Calculated properties

[r2SCAN+rVV10] LuCuCd2Se4 (Pnma, orthorhombic): total magnetic moment per atom = 0.00 μB per atom
[r²SCAN] Lu4RuOs (I422, tetragonal): total magnetic moment per atom = 0.00 μB per atom
[vdW-DF3-opt2] AlGeTe (R-3m): total magnetic moment per atom = 0.00 μB per atom
[GGA-PBEsol] ScNbO4 (I4_1md, tetragonal): total magnetic moment per atom = 0.00 μB per atom
[r2SCAN+rVV10] ordered ZnSnSb0.5P1.5 (Pmm2, orthorhombic): total magnetic moment per atom = 0.00 μB per atom
[GGA-PBEsol] YNb2Rh2 (I4/mmm): total magnetic moment per atom = 0.00 μB per atom
[r2SCAN+U] LiMnBr3 (R-3, rhombohedral): total magnetic moment per atom = 0.00 μB per atom
[r²SCAN] Ba4Ti3GeO12 (R3m, rhombohedral): total magnetic moment per atom = 0.00 μB per atom
[r²SCAN] Li2MgH4 (Fd-3m, cubic): total magnetic moment per atom = 0.00 μB per atom
[r²SCAN] PbZn(SCN)4 (C2, monoclinic): total magnetic moment per atom = 0.00 μB per atom
[r²SCAN] Ni2BeGe2 (P-3m1, trigonal): total magnetic moment per atom = 0.00 μB per atom
[r²SCAN] Rb4Ta3SbO12 (R3m, rhombohedral): total magnetic moment per atom = 0.00 μB per atom
[r2SCAN+D4] BiCdO2Br (Cmcm, orthorhombic): total magnetic moment per atom = 0.00 μB per atom
[rev-vdW-DF2] (CF4)(ClF) (R3m, rhombohedral): total magnetic moment per atom = 0.00 μB per atom
[r2SCAN+D4] Hg2O2·H2O (P2_1, monoclinic): total magnetic moment per atom = 0.00 μB per atom
[HSE06] Tl3NbO4 (Imm2, orthorhombic): total magnetic moment per atom = 0.00 μB per atom
[r²SCAN] Rb3In3Te4I4 (P222, orthorhombic): total magnetic moment per atom = 0.00 μB per atom
[r²SCAN] Zr3Nb2Si3N (P6_3/mcm, hexagonal): total magnetic moment per atom = 0.00 μB per atom
[r2SCAN+rVV10] Sc4AgC2I (P-6m2, hexagonal) (remark: the magnetic order is undecided): total magnetic moment per atom = 0.08 μB per atom
[r2SCAN+rVV10] Pb3SnSe3I2 (R3m, rhombohedral): total magnetic moment per atom = 0.00 μB per atom
[r²SCAN] NiRhIr (Imm2, orthorhombic): total magnetic moment per atom = 0.00 μB per atom
[r²SCAN] PtCdSn (R-3m): total magnetic moment per atom = 0.00 μB per atom
[r²SCAN] LaPt2Be2C (I4/mmm, tetragonal): total magnetic moment per atom = 0.00 μB per atom
[r2SCAN+rVV10] Nb2O2Cl3F (C2): total magnetic moment per atom = 0.00 μB per atom
[r²SCAN] Cu2Zn2Ge (P-3m1): total magnetic moment per atom = 0.00 μB per atom
[r²SCAN] CoBeAl (I4mm, tetragonal) (remark: the magnetic order is undecided): total magnetic moment per atom = 0.11 μB per atom
[r2SCAN+rVV10] Pt3Tl2Pb (P6/mmm, hexagonal): total magnetic moment per atom = 0.00 μB per atom
[r2SCAN+rVV10] KAgMgTe2 (P3m1, trigonal): total magnetic moment per atom = 0.00 μB per atom
[r2SCAN+rVV10] ordered K0.5Li0.5BeF3 (P-1, triclinic): total magnetic moment per atom = 0.00 μB per atom
[GGA-PBEsol] post-perovskite CaRhO3: total magnetic moment per atom = 0.00 μB per atom
[r²SCAN] LiHfSiAs (P4/nmm): total magnetic moment per atom = 0.00 μB per atom
[r2SCAN+rVV10] PdHg2 (I4/mmm, tetragonal): total magnetic moment per atom = 0.00 μB per atom